DFT results

Li6O(PO4)Cl (F-43m) by DFT (r2SCAN) -> formation enthalpy -2.36 eV/atom
SiC4H8Br4 (P21/m) by DFT (r2SCAN) -> volume per atom 20.3 Å3/atom
Ge₂V₃O₈ (Cmce, No. 64) by hybrid DFT (HSE06) -> largest local moment 2.07 μB, Js 0.00 T, energy of the lowest non-ferromagnetic order relative to the ferromagnetic state -83.6 meV per magnetic atom
K₃B₆O₁₀Br(112̄3) (R3m, No. 160) by r²SCAN+rVV10 (remark: perhaps lowered by a distortion) -> surface formation energy 0.95 J m-2
YInTe₃ (Cmc2₁, No. 36) by AMSET (on r²SCAN's bands) -> μe in the photovoltaic cell 63.8 cm2/V·s, μp in the cell 68.4 cm2/V·s
RbK₂Au₃P₂ (R3̄m, No. 166) by r²SCAN+rVV10 -> compression modulus 30 GPa
Ag₂ZrTeO₆ (R3, No. 146) by DFT (r2SCAN) -> volume per atom 13.9 Å3/atom
MgTi₂O₄ spinel (Fd3̄m, No. 227), treated as non-magnetic by DFT (r2SCAN) -> density 4.05 g/cm^3, E_coh per atom 6.28 eV/atom, N(EF) 0.631 per eV per atom [measured: MgTi2O4 (spinel, Fd-3m): density = 4.05 g/cm³ (pycnometry)]
CaBO2(OH) (P21/c) by DFT (r2SCAN) -> direction-averaged CLTE at 300 K (full QHA with r2SCAN) 9.8 ppm/°C, fraction of the positive contribution to thermal expansion canceled by modes with negative Grüneisen parameters at 300 K (r2SCAN) 8 %
MgTeF₆ (R3̄, No. 148) by AFQMC on the volume (with the RPA's size correction) -> equilibrium volume V0 from auxiliary-field QMC 14.42 Å3/atom, relative AFQMC correction to the equilibrium volume 0.7 %
TlCrTe₂ (P3̄m1, No. 164) by DFT (r2SCAN) -> density 7.30 g/cm^3, energy relative to the most stable decomposition products -17 meV per atom, E_coh per atom 2.97 eV/atom, N(EF) 0.23 per eV per atom
Zr6PtSb2 (P-62m) by PBEsol+DMFT at 600 K with a fixed double counting -> smaller of the magnetic-ion shares of the valence and conduction band edge states in DMFT, taken as 0 when no gap exists or a wide band sets it 0.00 %
Mn₃FeGe₂ (Ibam, No. 72) by DFT (r2SCAN) -> volume per atom 14.6 Å3/atom
FeInSn (Fddd) by DFT (r2SCAN) -> shear elastic modulus 38 GPa, Young's modulus 98 GPa
Cs₃OCl (Pnma, No. 62) by DFT (r2SCAN) -> computed band-gap energy 2.23 eV
BaCa₂Br₆ (P3̄1m, No. 162) by hybrid DFT (HSE06) -> computed band-gap energy 5.93 eV